DFT results

clean (001) surface of tetragonal, β-Mo2N-structured W2N, ordered monolayer of the phosphonic acid C4H11O3P (R-PO(OH)2 → RPO3H* + ½ H2, R = butyl), 2-molecule cell, 3.64 molecules/nm² by r²SCAN+rVV10 on rev-vdW-DF2 geometries (remark: not checked against measurements; the uncoated surface has a lower, rebuilt form) => grafting energy per molecule from the vapour onto the ungrafted surface (favourable when negative) -4.11 eV
bare rutile TiO2(110), ordered monolayer of the amine C10H6F17N (R-NH2 → RNH2*, R = 1H,1H,2H,2H-perfluorodecyl), 2.09 molecules per nm², 2 per cell by BEEF-vdW on rev-vdW-DF2 geometries (remark: not checked against measurements; sensitive to the slab's thickness) => grafting energy per molecule from the vapour onto the ungrafted surface (favourable when negative) -1.80 eV
bare NiAl(110), ordered monolayer of the carboxylic acid C12H22O2 (R-COOH → RCOO* + ½ H2, R = undec-10-enyl), 3.46 molecules per nm², 2 per cell by optB88-vdW on rev-vdW-DF2 geometries (remark: not checked against measurements) => grafting energy per molecule from the vapour onto the ungrafted surface (favourable when negative) -2.76 eV
bare RuO2(110), ordered monolayer of the sulfonic acid C4H10O3S (R-SO3H → RSO3* + H*, R = butyl, H* on a surface anion), 2.55 molecules per nm², 1 per cell by optB88-vdW on rev-vdW-DF2 geometries (remark: not checked against measurements; r2SCAN+rVV10's magnetism here may be an artefact; without spin, though the layer may be magnetic) => grafting energy per molecule from the vapour onto the ungrafted surface (favourable when negative) -3.65 eV
bare Pt(111), ordered monolayer of the thiol C2H6S (R-SH → RS* + ½ H2, R = ethyl), 5 molecules per nm², 1 per cell by rev-vdW-DF2 (remark: not checked against measurements) => grafting energy per molecule from the vapour onto the ungrafted surface (favourable when negative) -1.57 eV, ΔE_rxn per unit area (vs uncoated surface + gas, negative if exothermic) -7.9 eV/nm², bare-substrate work function 5.99 eV
pristine (0001) face of the α polymorph of Al2O3, ordered monolayer of the thiol C7H8S (R-SH → RS* + H*, R = benzyl, H* on a surface anion), 1-molecule cell, 2.56 molecules/nm² by r²SCAN+rVV10 on rev-vdW-DF2 geometries (remark: not checked against measurements) => grafting energy per molecule from the vapour onto the ungrafted surface (favourable when negative) -2.45 eV
unmodified rhodium (111), ordered monolayer of the thiol C10H5F17S (R-SH → RS* + ½ H2, R = 1H,1H,2H,2H-perfluorodecyl), 1-molecule cell, 2.3 molecules/nm² by BEEF-vdW on rev-vdW-DF2 geometries (remark: not checked against measurements) => grafting energy per molecule from the vapour onto the ungrafted surface (favourable when negative) -2.23 eV, bare-substrate work function 5.36 eV
bare wurtzite ZnO(10-10), ordered monolayer of the phosphonic acid C11H23O3P (R-PO(OH)2 → RPO3H* + H*, R = undec-10-enyl, H* on a surface anion), 1-molecule cell, 2.98 molecules/nm² by optB88-vdW on rev-vdW-DF2 geometries (remark: not checked against measurements) => grafting energy per molecule from the vapour onto the ungrafted surface (favourable when negative) -4.41 eV
bare monoclinic ZrO2(-111), ordered monolayer of the phosphonic acid C12H11O3P (R-PO(OH)2 → RPO3H* + H*, R = biphenyl-4-yl, H* on a surface anion), 2.25 molecules per nm², 1 per cell by optB88-vdW on rev-vdW-DF2 geometries (remark: not checked against measurements; protons moved, so the layer isn't quite the equation's product) => grafting energy per molecule from the vapour onto the ungrafted surface (favourable when negative) -3.87 eV
unmodified niobium (110), ordered monolayer of the phosphonic acid C6H7O3P (R-PO(OH)2 → RPO3H* + ½ H2, R = phenyl), 2-molecule cell, 4.34 molecules/nm² by BEEF-vdW on rev-vdW-DF2 geometries (remark: not checked against measurements) => grafting energy per molecule from the vapour onto the ungrafted surface (favourable when negative) -2.79 eV, bare-substrate work function 4.68 eV
bare Au(111), ordered monolayer of the alkyne C12H5F17 (R-C≡CH → RCC* + ½ H2, R = 1H,1H,2H,2H-perfluorodecyl), 3.43 molecules per nm², 1 per cell by BEEF-vdW on rev-vdW-DF2 geometries (remark: not checked against measurements; without the herringbone reconstruction) => grafting energy per molecule from the vapour onto the ungrafted surface (favourable when negative) -0.26 eV, bare-substrate work function 5.37 eV
bare RuAl(110), ordered monolayer of the thiol C6HF5S (R-SH → RS* + ½ H2, R = pentafluorophenyl), 3.19 molecules per nm², 2 per cell by BEEF-vdW on rev-vdW-DF2 geometries (remark: not checked against measurements; r2SCAN+rVV10's magnetism here may be an artefact) => grafting energy per molecule from the vapour onto the ungrafted surface (favourable when negative) -1.86 eV, bare-substrate work function 4.91 eV
bare (10-10) surface of AlN, ordered monolayer of the phosphonic acid C12H24F3O3P (R-PO(OH)2 → RPO3H* + H*, R = 12,12,12-trifluorododecyl, H* on a surface anion), 2-molecule cell, 4.32 molecules/nm² by r²SCAN+rVV10 on rev-vdW-DF2 geometries (remark: not checked against measurements; protons moved, so the layer isn't quite the equation's product; the molecules pull a cation off the surface, and may etch it) => grafting energy per molecule from the vapour onto the ungrafted surface (favourable when negative) -6.97 eV
bare hexagonal La2O3(0001), ordered monolayer of the carboxylic acid C19H38O2 (R-COOH → RCOO* + H*, R = octadecyl, H* on a surface anion), 2-molecule cell, 2.99 molecules/nm² by r²SCAN+rVV10 on rev-vdW-DF2 geometries (remark: not checked against measurements; includes a rearrangement of the surface) => grafting energy per molecule from the vapour onto the ungrafted surface (favourable when negative) -3.52 eV
uncovered β-Ga2O3 (010) surface, ordered monolayer of the carboxylic acid C9H18O2 (R-COOH → RCOO* + H*, R = octyl, H* on a surface anion), 1-molecule cell, 1.46 molecules/nm² by rev-vdW-DF2 (remark: not checked against measurements; the uncoated surface has a lower, rebuilt form) => grafting energy per molecule from the vapour onto the ungrafted surface (favourable when negative) -3.83 eV, ΔE_rxn per unit area (vs uncoated surface + gas, negative if exothermic) -5.6 eV/nm²
bare Mo(110), ordered monolayer of the thiol C6HF5S (R-SH → RS* + ½ H2, R = pentafluorophenyl), 2.86 molecules per nm², 1 per cell by optB88-vdW on rev-vdW-DF2 geometries (remark: not checked against measurements; a packing with broken molecules is lower, so the layer may not last) => grafting energy per molecule from the vapour onto the ungrafted surface (favourable when negative) -2.70 eV
bare rutile SnO2(110), ordered monolayer of the alcohol C12H26O (R-OH → RO* + H*, R = dodecyl, H* on a surface anion), 2-molecule cell, 3.11 molecules/nm² by rev-vdW-DF2 (remark: not checked against measurements; sensitive to the slab's thickness) => grafting energy per molecule from the vapour onto the ungrafted surface (favourable when negative) -2.61 eV, ΔE_rxn per unit area (vs uncoated surface + gas, negative if exothermic) -8.1 eV/nm²
unmodified tantalum (110), ordered monolayer of the phosphonic acid C6H6F9O3P (R-PO(OH)2 → RPO3H* + ½ H2, R = 1H,1H,2H,2H-perfluorohexyl), 1-molecule cell, 3.26 molecules/nm² by optB88-vdW on rev-vdW-DF2 geometries (remark: not checked against measurements) => grafting energy per molecule from the vapour onto the ungrafted surface (favourable when negative) -3.80 eV
unmodified tungsten (110), ordered monolayer of the phosphonic acid C6H2F5O3P (R-PO(OH)2 → RPO3H* + ½ H2, R = pentafluorophenyl), 1-molecule cell, 2.83 molecules/nm² by r²SCAN+rVV10 on rev-vdW-DF2 geometries (remark: not checked against measurements) => grafting energy per molecule from the vapour onto the ungrafted surface (favourable when negative) -3.13 eV, bare-substrate work function 5.02 eV
unmodified copper (110), ordered monolayer of the phosphonic acid C6H7O3P (R-PO(OH)2 → RPO3H* + ½ H2, R = phenyl), 2-molecule cell, 3.19 molecules/nm² by optB88-vdW on rev-vdW-DF2 geometries (remark: not checked against measurements; a thicker slab binds a little more weakly) => grafting energy per molecule from the vapour onto the ungrafted surface (favourable when negative) -2.34 eV
unmodified silver (111), ordered monolayer of the sulfonic acid C18H38O3S (R-SO3H → RSO3* + ½ H2, R = octadecyl), 1-molecule cell, 3.47 molecules/nm² by optB88-vdW on rev-vdW-DF2 geometries (remark: not checked against measurements) => grafting energy per molecule from the vapour onto the ungrafted surface (favourable when negative) -2.98 eV
clean (001) surface of monoclinic HfO2, ordered monolayer of the sulfonic acid C10H5F17O3S (R-SO3H → RSO3* + H*, R = 1H,1H,2H,2H-perfluorodecyl, H* on a surface anion), 1-molecule cell, 1.9 molecules/nm² by BEEF-vdW on rev-vdW-DF2 geometries (remark: not checked against measurements; the surface may rebuild to a lower form; includes a rearrangement of the surface) => grafting energy per molecule from the vapour onto the ungrafted surface (favourable when negative) -3.42 eV
hexagonal 4H-SiC(0001) with one OH per top-layer Si, ordered monolayer of the aminosilane C15H33NSi (O-H* + R-SiMe2(NMe2) → O-SiMe2R* + HNMe2, R = undec-10-enyl), 1-molecule cell, 2.44 molecules/nm² by optB88-vdW on rev-vdW-DF2 geometries (remark: not checked against measurements; on the hexagonally stacked one of this polytype's two terraces) => grafting energy per molecule from the vapour onto the ungrafted surface (favourable when negative) -1.25 eV
Si(111), with one H on each top Si atom, ordered monolayer of the alkene C8H7F9 (Si-H* + R-CH=CH2 → Si-CH2CH2R*, R = 1H,1H,2H,2H-perfluorohexyl), 2.61 molecules per nm², 1 per cell by optB88-vdW on rev-vdW-DF2 geometries (remark: not checked against measurements) => grafting energy per molecule from the vapour onto the ungrafted surface (favourable when negative) -2.07 eV
bare tetragonal SrTiO3(001), SrO-ended, ordered monolayer of the carboxylic acid C7H6O2 (R-COOH → RCOO* + H*, R = phenyl, H* on a surface anion), 2-molecule cell, 2.2 molecules/nm² by r²SCAN+rVV10 on rev-vdW-DF2 geometries (remark: not checked against measurements) => grafting energy per molecule from the vapour onto the ungrafted surface (favourable when negative) -2.89 eV
clean Ta-terminated θ-TaN(0001), ordered monolayer of the phosphonic acid C4H11O3P (R-PO(OH)2 → RPO3H* + ½ H2, R = butyl), 2-molecule cell, 3.84 molecules/nm² by BEEF-vdW on rev-vdW-DF2 geometries (remark: not checked against measurements; the uncoated surface has a lower, rebuilt form; a head's P has sunk onto the metal, so it's no plain phosphonate; a proton has passed between the heads, so the equation gives their average form) => grafting energy per molecule from the vapour onto the ungrafted surface (favourable when negative) -2.90 eV
unmodified aluminum (111), ordered monolayer of the carboxylic acid C13H10O2 (R-COOH → RCOO* + ½ H2, R = biphenyl-4-yl), 2-molecule cell, 4.15 molecules/nm² by optB88-vdW on rev-vdW-DF2 geometries (remark: not checked against measurements; a thicker slab binds a little more weakly) => grafting energy per molecule from the vapour onto the ungrafted surface (favourable when negative) -2.84 eV
bare rutile GeO2(110), ordered monolayer of the alcohol C8H18O (R-OH → RO* + H*, R = octyl, H* on a surface anion), 4.2 molecules per nm², 3 per cell by r²SCAN+rVV10 on rev-vdW-DF2 geometries (remark: not checked against measurements; sensitive to the slab's thickness; protons moved, so the layer isn't quite the equation's product) => grafting energy per molecule from the vapour onto the ungrafted surface (favourable when negative) -2.09 eV
bare WC(0001), ending in W, ordered monolayer of the carboxylic acid C5H10O2 (R-COOH → RCOO* + ½ H2, R = butyl), 1-molecule cell, 4.55 molecules/nm² by optB88-vdW on rev-vdW-DF2 geometries (remark: not checked against measurements; a carboxylate has bent over, and binds through its carbon too) => grafting energy per molecule from the vapour onto the ungrafted surface (favourable when negative) -2.43 eV
bare (100) surface of TiN, ordered monolayer of the sulfonic acid C18H38O3S (R-SO3H → RSO3* + ½ H2, R = octadecyl), 1-molecule cell, 3.74 molecules/nm² by optB88-vdW on rev-vdW-DF2 geometries (remark: not checked against measurements) => grafting energy per molecule from the vapour onto the ungrafted surface (favourable when negative) -4.80 eV
unmodified iridium (111), ordered monolayer of the phosphonic acid C12H27O3P (R-PO(OH)2 → RPO3* + H2, R = dodecyl), 1-molecule cell, 3.93 molecules/nm² by optB88-vdW on rev-vdW-DF2 geometries (remark: not checked against measurements; a thicker slab probably binds a little more strongly) => grafting energy per molecule from the vapour onto the ungrafted surface (favourable when negative) -2.26 eV
bare CoSi2(111), ending in a Si-Co-Si trilayer, ordered monolayer of the phosphonic acid C12H27O3P (R-PO(OH)2 → RPO3H* + ½ H2, R = dodecyl), 2-molecule cell, 4.1 molecules/nm² by optB88-vdW on rev-vdW-DF2 geometries (remark: not checked against measurements; a proton has passed between the heads, so the equation gives their average form; includes a rearrangement of the surface) => grafting energy per molecule from the vapour onto the ungrafted surface (favourable when negative) -3.28 eV